First-principles data

- Zn₄V₂O₉ [P3̄c1]: r2SCAN meta-GGA CBM effective mass 1.70 mₑ
- Ba₄CuRe₂O₁₂ [C2/m]: r2SCAN meta-GGA CBM effective mass 10.00 mₑ
- TlMoO₂F₃ [Imma]: r²SCAN+rVV10 CBM effective mass 3.20 mₑ
- Cd₂SiAs₄ [Pnma]: r2SCAN meta-GGA CBM effective mass 0.33 mₑ